| formula | symmetry | system | functional | remark | result |
|---|---|---|---|---|---|
| rhombohedral PtK4P2 | R-3m | Pt_{P}⁰ defect, 28-atom supercell, referenced to the pure elements | PBEsol | - | energy of formation 2.0 eV |
| WMoS3Se | Cm | - | DSH | - | calculated largest E_g near the Fermi energy 1.398 eV; calculated energy separation between the highest filled and lowest empty states 1.398 eV |
| monoclinic AgCd3Sc8 | C2/m | - | PBEsol | - | average volume per atom 22 Å^3/atom |
| monoclinic PdCuSr2 | Cm | - | r²SCAN | doubtful: it includes the strain energy of another functional's geometry | ΔE_mix vs. R-3m SrCu and R-3m SrPd -63.84 meV per atom |
| trigonal Be2MgP2(10-11) | P-3m1 | 14.0-Å-thick slab | HSE06 | - | surface energy per unit area 0.6 J/m2 |
| tetragonal Ni4Si | I4/m | Zn_{Ni} defect, with 6.25% zinc | v2-sregTM | - | density of electronic states g(E) within roughly 0.4 eV on either side of the Fermi level 0.987 states/eV per atom |
| tetragonal FeMo4Nb5(110) | P4/mmm | 9.0-Å-thick slab | HISS | doubtful: it includes the strain energy of another functional's geometry | surface energy per unit area 2.8 J/m2 |
| monoclinic SnGeSe2 | P21/c | - | rVV10 | - | average volume per atom 27 Å^3/atom |
| orthorhombic NiPt2Ta | Pmmn | - | BEEF-vdW | - | density of electronic states g(E) within roughly 0.4 eV on either side of the Fermi level 0.545 states/eV per atom |
| rhombohedral HgMg3TeSe3 | R3m | - | MS2 | doubtful: it includes the strain energy of another functional's geometry | ΔE_mix vs. P-43m Mg3HgTe4 and P-43m Mg3HgSe4 12.57 meV per atom |
| cubic RuCaBa2O6 | Fm-3m | - | PBEsol+DMFT | not the ground state | largest local d moment surviving at long times in the paramagnet 1.386 μ_B; largest instantaneous d-electron local moment 2.077 μ_B |
| monoclinic Al2Zn3Si3N8 | Pm | - | r²SCAN | - | density of electronic states g(E) within roughly 0.4 eV on either side of the Fermi level 0.106 states/eV per atom |